When Ru/Si-terminated CsCl-type RuSi(110) precovered with 8.2 Si per nm², with SiH₂ adsorbed (0.97 nm² cell) is calculated with r2SCAN+rVV10//rev-vdW-DF2 (remark: the same calculation in rev-vdW-DF2 missed its lab check on clean surfaces), the formation energy w.r.t. SiH₄(g) + H₂(g) is -1.16 eV and the weakening of adsorption relative to the clean surface (positive if weaker) is -0.34 eV.